Calculated properties

1. VNi2Rh in Pmmn: r2SCAN nearest neighbours (Ni–Ni) 2.49 Å, nearest neighbours (V–Rh) 2.54 Å
2. YPd2Au8 in C2/m: r2SCAN nearest neighbours (Pd–Au) 2.84 Å, nearest neighbours (Au–Au) 2.86 Å, nearest neighbours (Y–Au) 2.97 Å
3. MgPt6Cu in Fm-3m: r2SCAN nearest neighbours (Mg–Pt) 2.76 Å, nearest neighbours (Pt–Cu) 2.76 Å
4. Na2MnScS4 in P2/m: r2SCAN nearest neighbours (Mn–S) 2.43 Å, nearest neighbours (Sc–S) 2.55 Å, nearest neighbours (Na–S) 2.79 Å
5. C3H3N3S3 in P-1: r2SCAN+rVV10 nearest neighbours (H–N) 1.02 Å, nearest neighbours (C–N) 1.35 Å, nearest neighbours (C–S) 1.64 Å
6. Th2U2N7 in Fd-3m: r2SCAN nearest neighbours (U–N) 2.16 Å, nearest neighbours (Th–N) 2.37 Å
7. Hf4Ni3Ir in Pm: r2SCAN nearest neighbours (Hf–Ni) 2.58 Å, nearest neighbours (Ni–Ni) 2.60 Å, nearest neighbours (Hf–Ir) 2.67 Å
8. Y2Pd5Si2 in P4/mmm: r2SCAN nearest neighbours (Si–Si) 2.34 Å, nearest neighbours (Pd–Si) 2.41 Å, nearest neighbours (Y–Pd) 2.93 Å, nearest neighbours (Y–Si) 3.15 Å
9. CoVSe4 in Pmn2_1: r2SCAN+rVV10 nearest neighbours (V–Se) 2.32 Å, nearest neighbours (Co–Se) 2.35 Å
10. Y3CuAl5 in P-62m: r2SCAN nearest neighbours (Cu–Al) 2.71 Å, nearest neighbours (Al–Al) 2.74 Å, nearest neighbours (Y–Cu) 2.86 Å
11. Ac2NiScO6 in C2/m: r2SCAN+U nearest neighbours (Ni–O) 1.90 Å, nearest neighbours (Sc–O) 2.06 Å, nearest neighbours (Ac–O) 2.51 Å
12. CsCeF6 in P4_2/m: r2SCAN nearest neighbours (F–F) 1.95 Å, nearest neighbours (Ce–F) 2.10 Å, nearest neighbours (Cs–F) 3.00 Å
13. Y6IrSe3S2 in C2/m: r2SCAN nearest neighbours (Y–Ir) 2.72 Å, nearest neighbours (Y–S) 2.75 Å, nearest neighbours (Y–Se) 2.89 Å
14. Tl3La2PuS6 in C2/m: r2SCAN+rVV10 nearest neighbours (Pu–S) 2.81 Å, nearest neighbours (La–S) 2.89 Å, nearest neighbours (Tl–S) 3.23 Å
15. FrLiTe in P4/nmm: r2SCAN+rVV10 nearest neighbours (Li–Te) 2.90 Å, nearest neighbours (Fr–Li) 3.86 Å
16. Sr2IrPtIn4 in Amm2: r2SCAN nearest neighbours (Ir–In) 2.77 Å, nearest neighbours (Pt–In) 2.81 Å, nearest neighbours (Sr–Ir) 3.07 Å, nearest neighbours (Sr–Pt) 3.08 Å